First-principles data

formula; space group; method; remark; enthalpy of mixing ΔH_mix from the Fm-3m end members GeS and GeTe [meV per atom]
Ge4TeS3; Pm-3m; PBE; doubtful: the cell and its end members may not have kept one structure; 86.57